When the F-H pair (F_O–H_i) in alpha-quartz SiO2 (#154) (ground-state configuration in each charge state) is calculated with DD-r2SCAN (remark: the pair may not be bound; not checked against measurements), the transition level above valence band (0/-2) is 9.20 eV, the pressure coefficient of the transition level's height above the valence band (0/-2) is -31 meV/GPa and the pressure coefficient of the transition level's depth below the conduction band (0/-2) is 160 meV/GPa.

We ran DFT-HSE06 on the H interstitial in alpha-Al2O3 (#167) (M_tot = 1 μ_B at q = 0, M_tot = 0 μ_B at q = -1) (remark: one charge is never the lowest (negative U)) and found that its transition level above valence band (0/-1) is 4.90 eV and its transition level below conduction band (0/-1) is 3.21 eV.

We ran DFT-HSE06 on the O-O pair (O_N–O_i) in β-Si3N4 (ground-state configuration in each charge state) (remark: not checked against measurements) and found that its transition level above valence band (0/-1) is 1.26 eV, its pressure coefficient of the transition level's height above the valence band (0/-1) is -7 meV/GPa and its pressure coefficient of the transition level's depth below the conduction band (0/-1) is 21 meV/GPa.

We ran HISS on an In substitutional in Si (M_tot = 1 μ_B at q = 0, M_tot = 0 μ_B at q = -1) (remark: this method missed its lab check) and found that its transition level above valence band (0/-1) is 0.21 eV and its transition level below conduction band (0/-1) is 1.21 eV. Experimentally, Si (Fd-3m) has a defect level above the valence band of 153 meV (for In, acceptor) and a defect level above the valence band of 0.16 eV (for In, deep acceptor).